DFT results

MnCoPd2 (Pmmm), (110) surface, 4.4 Å film by revPBE (remark: doubtful: it includes the strain energy of another functional's geometry) => γ_surf 1.26 J/m2